Computed values

Q: What does r2SCAN meta-GGA give for monoclinic LuWO4Cl (C2/m)?
A: The distance to the next valence band is 0.23 eV.

Q: What does r²SCAN+rVV10 give for orthorhombic Ba2CaIr (Immm)?
A: The shear modulus is 10.4 GPa, the Young's modulus is 25.8 GPa, the Poisson ratio is 0.24, the density is 4.99 g/cm³, the hydrostatic bulk modulus is 13.7 GPa and the universal anisotropy index is 1.7.

Task: estimate the r2SCAN meta-GGA result for Ba5CaAu4 (C2/m).
Answer: field gradient Vzz (Ca) 0.28 ×10²¹ V/m², field gradient's asymmetry (Ca) 0.10, quadrupole coupling size (Ca) 0.273 MHz and highest NQR line (Ca) 0.058 MHz

Task: estimate the r²SCAN+rVV10 result for monoclinic C10H12MnN6O2Se2 (P21/c).
Answer: quadrupole coupling size (O) 8.41 MHz, highest NQR line (O) 2.34 MHz, field gradient Vzz (Se) 56.6 ×10²¹ V/m² and field gradient's asymmetry (Se) 0.03

Task: estimate the r2SCAN meta-GGA result for orthorhombic Sc2Co3Si4 (Cmce).
Answer: interband ε2 (0.5 eV) 56, interband ε2 (0.75 eV) 41, interband ε2 (1 eV) 32, interband ε2 (1.25 eV) 28, interband ε2 (1.5 eV) 21 and interband ε2 (2 eV) 16

Q: What does r²SCAN+U give for tetragonal RbAcMo2O7 (P4/mmm)?
A: The volume is 15.2 Å³/atom.

Q: What does r2SCAN meta-GGA give for monoclinic ScPtAlSi (C2/m)?
A: The quadrupole coupling size (Al) is 3.08 MHz, the highest NQR line (Al) is 0.881 MHz, the field gradient Vzz (Si) is 1.92 ×10²¹ V/m² and the field gradient's asymmetry (Si) is 0.45.

Q: What does r²SCAN+U give for cubic Sr3Fe2Ge3O12 (Ia-3d)?
A: The volume is 12.6 Å³/atom.

Q: What does r2SCAN meta-GGA give for hexagonal Y6GaSn2 (P-62m)?
A: The magnetisation is 0.23 T and the spin polarisation at Fermi level is 90 %.

Task: estimate the r2SCAN meta-GGA result for rhombohedral yttrium sulfate (R-3c).
Answer: mean Bader basin volume (Y) 12.7 Å³, mean Bader basin volume (S) 3.4 Å³ and mean Bader basin volume (O) 17.7 Å³

Task: estimate the r²SCAN+rVV10 result for Ba6NSe2I3 (C2/m).
Answer: electrons per atom (filled shells, I 5p) 5.6 and band centre from the Fermi level (filled shells, I 5p) -5.39 eV

Task: estimate the r2SCAN meta-GGA result for Sc6C2O (Pnnm).
Answer: states at the Fermi level 0.53 per eV per atom

Q: What does r²SCAN+U give for FeSO3 (Pnma)?
A: The electron density of states mass is 5.4 m_e, the effective density of conduction states at 300 K is 3.1e+20 per cm³, the distance to the next conduction band of its spin is 0.03 eV, the hole mass is 5.4 m_e, the hole density of states mass is 6.3 m_e and the effective density of valence states at 300 K is 4e+20 per cm³.

Task: estimate the r²SCAN+rVV10 result for triclinic NaAu(CN3S2)2·3H2O (P-1).
Answer: elastic constant (C11) 24.6 GPa, elastic constant (C12) 8.4 GPa, elastic constant (C13) 8.7 GPa, elastic constant (C22) 36.8 GPa, elastic constant (C23) 19.3 GPa and elastic constant (C33) 50.2 GPa

Task: estimate the r2SCAN meta-GGA result for Pd6Ga2P (P-62m).
Answer: bulk modulus 173 GPa

Task: estimate the r2SCAN meta-GGA result for Li6SeBr2Cl2 (C2/m).
Answer: electron mass (at 4° from [101]) 0.46 m_e, electron mass (along b) 0.48 m_e and electron mass (along [10−1]) 0.51 m_e